## perfect crystal of fcc Cu, smallest cell, too small to slip, elongated along the normal to (113) at 0 K without lateral cell relaxation or shear, tensile stress counted positive
r2SCAN results
normal stress σn (ε = 18%): 21.4 GPa
normal stress σn (ε = 21%): 22.3 GPa
normal stress σn (ε = 24%): 22.9 GPa
normal stress σn (ε = 27%): 23.0 GPa
normal stress σn (ε = 28.5%): 23.1 GPa
normal stress σn (ε = 29.25%): 23.0 GPa

## hexafluoroacetylacetone (enol) adsorbed on Ir(111), with a quarter layer of O in fcc hollows (2×2), adsorbed without dissociation, 0.98/nm²
r2SCAN+rVV10 results
remark: not checked against measurements; a bond of the surface opens
adsorbate binding energy Eb (more negative = stronger binding): -1.90 eV

## SiH/Ru(10-11), A = 0.93 nm²
optB88-vdW//rev-vdW-DF2 results
average formation energy per adsorbate with respect to SiH4 and H2 gases, 15.1 adsorbates/nm²: -1.27 eV

## HF2⁻ attack on a SiF3-OSiH3 cluster representing SiO2 with Si–O bond rupture in aqueous medium, extra explicit waters: 3, etchant: 1 M, mechanism: associative
r2SCAN-D4/SMD//B3LYP-D4 results
remark: this method missed its lab check; the change with temperature is unreliable; rough, as its top isn't a saddle
log₁₀(k_TST/s⁻¹) per bond (80 °C, [etchant] = 1 M): 8.1

## single Ni adatom on hydroxylated α-Al2O3(0001), with 15.3 bridging OH per nm², adsorbed without reacting with the surface
HSE06+D3(BJ)//r2SCAN+rVV10 results
remark: the same calculation in r2SCAN+rVV10 missed its lab check
Eb = E_slab + E_atom − E_slab+atom: 1.02 eV

## wurtzite aluminium nitride (P63mc), N(i)-Ge(Al) complex, charge-state-specific ground-state geometry
HSE06 results
remark: not checked against measurements
relaxation volume in charge state 0: 10.5 Å³
slope of the defect formation energy versus biaxial strain in the (001) plane (tensile positive) for charge state 0: -257 meV/%
lowest slope of formation energy vs. tensile strain among defect orientations, uniaxial stress along [100], charge 0: -134 meV/%
strain derivative of the defect formation energy for uniaxial stress along [100] (tensile strain positive), charge state 0, maximum over defect orientations: -6 meV/%

## adsorbed MoO2Cl2 on clean NiAl(110), adsorbed without dissociation, 1.08/nm²
rev-vdW-DF2 results
shortest bond from adsorbate Mo to surface Ni: 2.26 Å

## aniline adsorbed on bare hexagonal La2O3(0001), adsorbed without dissociation, 0.83/nm²
RPBE-D3//r2SCAN+rVV10 results
adsorbate binding energy Eb (more negative = stronger binding): -0.83 eV

## bare TiN(100), reaction [C2H5O]* + HfCl4 → Cl* + [C2H5O]HfCl3 at a full inhibitor layer of ethanol (bound by EtOH → C2H5O* + ½ H2; 6.7 per nm²), less one molecule per cell,, 1.78 nm² cell
r2SCAN+rVV10 results
remark: not checked against measurements; from a constrained structure, not a true saddle; the constraint may raise the top; the products lie above the transition state
ETS relative to the separated reactants: -0.37 eV

## the reaction CpH* → (Cp)* + H* on Rh(211)
optB88-vdW//rev-vdW-DF2 results
remark: the same calculation in rev-vdW-DF2 missed its lab check
activation energy from the adsorbed reactant: 0.67 eV
transition-state energy referenced to the vapour-phase reactant: -2.05 eV

## SrO termination of the clean tetragonal SrTiO3(001) surface, etch step HBr(g) → Br (on 2 Sr) + H (on 1 O) (HBr splitting its H-Br bond, starting over Sr and O), cell area 1.21 nm²
r2SCAN+rVV10 results
zero-point energy correction to the reaction energy, from separated reactants to product: 0.16 eV

## isolated system of one neutral cobalt atom and one neutral ruthenium atom, collision: head-on, energy: CM frame, electronic state: lowest found
scalar-relativistic CCSD(T) results
remark: not checked against measurements; less sure, as one determinant describes the pair poorly
closest-approach distance at 1 eV: 1.670 Å
closest-approach distance at 3 eV: 1.587 Å
closest-approach distance at 10 eV: 1.423 Å
closest-approach distance at 100 eV: 1.009 Å
closest-approach distance at 300 eV: 0.802 Å

## ReBe2 (P63/mmc), r2SCAN structure
r2SCAN with spin–orbit coupling results
areal ballistic conductance for transport normal to the (0001) plane: 0.809 ×10¹⁵ S/m²
areal ballistic conductance for transport normal to the (10-10) plane: 0.685 ×10¹⁵ S/m²
areal ballistic conductance for transport normal to the (11-20) plane: 0.684 ×10¹⁵ S/m²
areal ballistic conductance for transport normal to the (10-11) plane: 0.728 ×10¹⁵ S/m²

## α-cristobalite SiO2 (101) with silanol number αOH = 4.9 nm⁻² (single silanols), C atom (in C8H13HfO; bonded to 3 H and C) of the adsorbed product of the step O-H* + Hf(MeCp)2Me(OMe) → O-Hf(MeCp)Me(OMe)* + MeCpH, 0.61 nm⁻² coverage
r2SCAN+rVV10 results
remark: the product may have lower forms
bond distance R(C–H): 1.09 Å
interatomic distance between bonded C atoms: 1.49 Å
vertical distance above the highest heavy atom of the adsorbate-free surface: 4.9 Å

## gas-phase dissociative ionization e⁻ + TiCl3(OMe) → TiCl3⁺ + OCH3 + 2 e⁻
r2SCAN-D4//ωB97X-D3(BJ) results
remark: not checked against measurements
thermochemical threshold Eth(0 K): 12.83 eV

## iridium monosilicide (Pnma), anti-site disordering, long-range order parameter S = 0.50, with 1 fully ordered and 0 fully disordered
PBEsol results
remark: the lattice partly rebuilt itself on relaxing; a cell changed shape, which a film might not allow; not fully relaxed
D_calc: 12.5 g/cm3
volume dilatation referred to a perfect lattice of as many sites (uncertain by no less than 0.5 percentage points): 4.3 %

## free-standing (-111) slab of monoclinic (P21/c) ZrO2 with 5 cation layers, per face and per 44 Å² cell: 1 O exchanged, each for 2 F
r2SCAN+rVV10 results
remark: not checked against measurements
eff. coordination no., cation layer 1 from the surface, avg. of both faces: 6.2
eff. coordination no., cation layer 2 from the surface, avg. of both faces: 6.8
eff. coordination no., cation layer 3 from the surface, avg. of both faces: 6.7

## InGaZnO4 in a low-density amorphous state at 5.24 g/cm³, Ga atom (bonded to 4 O at 1.82 to 1.89 Å) (the 3rd highest in coupling of 3 such), quenched, defect-free, sample ID 7
LAK on r2SCAN geometries results
remark: such values missed their lab check; a learned potential made the glass
C_Q(⁷¹Ga): -17.4 MHz

## short-circuited thin-film capacitor of (001)-oriented P4mm BaTiO3 contacted by the NiO2 planes of two LaNiO3(001) electrodes, 17 cation planes thick, ending in BaO, cubic perovskite LaNiO3 strained to fit the film, abrupt single-domain model, planes counted from the interface that the polarization points away from
r2SCAN+rVV10 results
remark: not checked against measurements
electronic density of states D(EF) in cation layer 1: 0.0092 per eV per cation
electronic density of states D(EF) in cation layer 2: 0.015 per eV per cation
electronic density of states D(EF) in cation layer 3: 0.0018 per eV per cation
electronic density of states D(EF) in cation layer 4: 0.0019 per eV per cation
electronic density of states D(EF) in cation layer 5: 0.00021 per eV per cation
electronic density of states D(EF) in cation layer 6: 0.00026 per eV per cation

## adsorbed XeF2 on hydroxylated anatase-TiO2(001), 4.7 terminal OH/nm², coverage 0.78 per nm², reacted: split into Xe (unbound) and 2 × F (on Ti), 2 Xe-F bonds opened
r2SCAN+rVV10 results
remark: not checked against measurements; the real surface's reconstruction is left out; other products may be lower
reactive adsorption energy from the gas (negative if exothermic): -2.02 eV

## CH3CH(C)NCHCNCCH2* → CH3CH(C)NCHCNCCH* + H* on Ni(111)
harmonic transition-state theory on r2SCAN+rVV10//rev-vdW-DF2 results
remark: the same calculation in rev-vdW-DF2 missed its lab check on barriers; close to its periodic image, so may depend on the cell's size
200 °C forward rate constant, log10(k/s⁻¹): 7.6
300 °C forward rate constant, log10(k/s⁻¹): 8.6
400 °C forward rate constant, log10(k/s⁻¹): 9.3
log10 of the reverse reaction rate per site in s⁻¹ at unit coverages and 300 °C: 6.8

## gas-phase reaction WCl6 + H2O → WCl5(OH) + HCl
ωB97M-V//PBE0-D3(BJ) results
remark: not checked against measurements
298 K reaction enthalpy: -17.4 kJ mol⁻¹
reaction Gibbs energy, ΔrG, at T = 298 K and p = 1 bar: -25 kJ mol⁻¹
reaction Gibbs energy, ΔrG, at T = 500 K and p = 1 bar: -30 kJ mol⁻¹
reaction Gibbs energy, ΔrG, at T = 700 K and p = 1 bar: -35 kJ mol⁻¹

## perovskite BaTiO3, (001) film clamped to the lattice of SrRuO3, space group P4mm
LDA results
remark: not checked against measurements
elastic strain energy relative to the stress-free state: 39.1 meV per formula unit
average in-plane stress (tensile positive): -5.8 GPa
biaxial strain (positive = tensile): -2.12 %

## fluorinated β-Ga2O3(010), with 11.6 F per nm², reaction Ga(Me2amd)* + 2 F* → Ga vacancy + GaF2(Me2amd)(g) (Me2amd = N,N'-dimethylacetamidinate) at a top Ga atom (originally bonded to 3 F and 2 O), 1.37 nm² cell
RPBE//r2SCAN+rVV10 results
remark: not checked against measurements; the surface is metastable, as it has a lower form
E_des of the etch product: 2.07 eV

## amorphous InGaO_x (In/Ga = 1/1), Ga atom (bonded to 5 O; 3.58 Å from the defect) at an O vacancy holding one H (charge +1; as H on metal; the missing O was bonded to 1 In and 2 Ga; nearest metals Ga at 1.8 Å, Ga at 2.2 Å, In at 2.5 Å, Ga at 2.8 Å and In at 3.6 Å)
r2SCAN results
remark: not checked against measurements; a learned potential made the glass; without the cell's charged background, about 0.2 eV higher per unit of positive charge; with the core hole its sign may differ
Ga 1s XPS binding energy shift (initial-state approximation) referenced to the mean of all Ga sites in the defect-free film: -0.30 eV
initial-state contribution to the Ga 1s binding energy shift, referenced to the same atom with no defect present: -0.02 eV

## Hf-substituted perovskite SrTiO3 (1 Hf on Ti sites per 4 formula units), (111) film at +2% biaxial strain, space group P1, pseudocubic axes a ≤ b ≤ c, single domain at 0 K and fixed strain
PBEsol results
remark: the same calculation in r2SCAN+rVV10 missed its lab check; a very soft mode makes the permittivity uncertain normal to the film; for one orientation of the dopants; the cell is polar, so this may be a frozen ferroelectric's response; omits the quantum motion that keeps real SrTiO3 non-polar
minimum principal static relative permittivity: 44.7
median eigenvalue of the static permittivity tensor εs: 69.1
highest principal value of the static permittivity tensor: 92.0

## tetragonal BaTiO3 (P4mm), Ni on Ba's site
r2SCAN with HSE06 band edges results
remark: the perfect host is probably unstable at 0 K; such peaks were too low in GaN; this method missed its lab check on levels
emission maximum assuming radiative electron capture by a center of charge +1: 0.89 eV

## Mo(110) with 7.2 × 10¹⁴ F atoms/cm² adsorbed onto its 0.5 ML (2×1) phase of threefold-hollow O, reaction 1/2 F2(g) → F(surface), cell area 1.12 nm²
RPBE//r2SCAN+rVV10 results
remark: r2SCAN+rVV10 missed its lab check; a rebuilt layer, which a real surface needn't reach
average ΔE of reaction over the coverage range from zero to the present coverage: -3.26 eV
coverage-averaged reaction energy, 3.6 nm⁻² → this coverage: -3.17 eV

## amorphous GaZnO_x (Ga/Zn = 5/1), interstitial H (charge 0; as H on metal; nearest metals Ga at 2.0 Å, Ga at 2.4 Å, Ga at 2.9 Å, Ga at 3.0 Å and Ga at 3.0 Å)
HSE06 on r2SCAN geometries results
remark: not checked against measurements; a learned potential made the glass; this form is never the stable one in HSE06
second-moment width √M2 of the full In, Ga and H ESR hyperfine envelope: 20.8 mT
standard deviation of the complete electron paramagnetic resonance line shape from hyperfine coupling to all indium, gallium and hydrogen nuclei but the single largest contributor: 3.4 mT
participation ratio P of the spin distribution (~170-atom cell, whole cell = 1): 0.021

## amorphous HfO2 with 6.7 OH per 100 Å² of surface, hexafluoroacetylacetone (enol) adsorbed, supercell area of 1.19 nm²
ωB97M-V//r2SCAN+rVV10 results
remark: not checked against measurements; one patch of a glass that a learned potential made
E_ads of the molecule (negative = bound): -1.28 eV

## clean (110) surface of tungsten, reaction HfCl4 → HfCl3* + Cl* at a full inhibitor layer of acetic acid (bound by AcOH → C2H3O2* + ½ H2; 7.4 per nm²), less one molecule per cell,, supercell area 1.48 nm², p_gas = 10 Pa
transition-state theory on rev-vdW-DF2//r2SCAN+rVV10 results
remark: not checked against measurements; the inhibitors move aside, over an unknown barrier; with estimated vibrations
log10 of the first-order rate constant for reaction of the adsorbed species, in s⁻¹, at 250 °C: -10.8

## H-terminated Si(100)-(2×1) (one H per dimer atom), S atom (bonded to 2 Si of the surface) of adsorbed atomic S, 0.85 nm⁻² coverage
r2SCAN ΔSCF on r2SCAN+rVV10 geometries results
remark: its lab check passed, but had no case like this; a bond of the surface opens
S 2p3/2 binding energy (referenced to the vacuum level of the adsorbate-free surface, calibrated to one measured line): 166.56 eV